formula & space group & system & method & remark & result \\
\hline
Be(OH)F & P2$_{1}$2$_{1}$2$_{1}$, #19 & - & r²SCAN+rVV10 & - & atomic volume 8.3 Å3/atom \\
rock-salt potassium bromide & Fm$\bar{3}$m, #225 & - & r²SCAN+rVV10 & - & mean refractive index change per unit pressure 20.67 10⁻³ per GPa; largest stress-optical coefficient 9.5 per TPa; maximum acousto-optical figure of merit n⁶p²/(ρv³) for longitudinal sound waves 8.95 10⁻¹⁵ s³/kg; maximum n⁷p²/(ρv) for Brillouin scattering 129.2 10⁻⁹ m² s/kg \\
TlPm$_{2}$I$_{2}$ & R$\bar{3}$m, #166 & - & rev-vdW-DF2 & 4f moments left out & total magnetic moment per atom 0.00 μB per atom \\
TiVH3 & P4/nmm & element: H & PET-MAD, harmonic (on a structure that the potential relaxed and DFT didn't) & - & lowest Γ-point optical phonon frequency from a machine-learned potential (negative if imaginary) 160 cm-1; highest Γ-point phonon frequency without LO-TO splitting (machine-learning potential) 1420 cm-1; minimum phonon frequency over cell-doubling q-points with a machine-learned interatomic potential (negative values denote imaginary frequencies) 80 cm-1; wavenumber of the largest imaginary mode from a machine-learned force field (written as negative, 0 if absent) 0 cm-1; phonon ω$_{max}$ (MLIP) 1441 cm-1; first moment of the normalised phonon DOS from a machine-learned potential 852 cm-1 \\
SrZn$_{2}$As$_{2}$ & P$\bar{3}$m1, #164 & - & HSE06 & - & calculated direct band gap 1.15 eV \\
LaFe2Ge2 & I4/mmm & - & r²SCAN+rVV10 & - & total magnetic moment per atom 1.08 μB per atom \\
CsMoAsO$_{6}$ & Ima2, #46 & - & HSE06 & - & calculated energy band gap 3.50 eV \\
KBa$_{3}$Ge$_{4}$ & Pmm2, #25 & - & r2SCAN & - & r2SCAN square-wire resistivity ρ (w = 8 nm, T = 300 K) 62.8 micro-ohm cm \\